{"formula": "a-InGaZnO₄ at a low density of 4.75 g/cm³", "case": "Zn atom (bonded to 3 O and 1 H; to 4 O without the defect; 1.97 Å from the defect) at an O vacancy holding two H (charge +2; as one H on metal and a hydroxyl; the missing O was bonded to 1 In and 3 Zn; nearest metals Zn at 1.9 Å, In at 1.9 Å, Zn at 2.0 Å, Zn at 3.1 Å and Zn at 3.2 Å)", "xc": "r2SCAN", "remark": "such values missed their lab check; a learned potential made the glass", "C_Q(⁶⁷Zn) [MHz]": -32.3, "quadrupolar asymmetry parameter ηQ": 0.83}